Calculated properties

With r2SCAN meta-GGA, we obtain for GB diffusion of Ca in the Σ5 (210)[001] symmetric tilt GB of fcc Rh (remark: this method missed its lab check; may depend on the cell's width) a Ca interstitial(cy) migration barrier along [001] of 2.21 eV and a Ca interstitial(cy) migration barrier along [1-20] of 2.40 eV.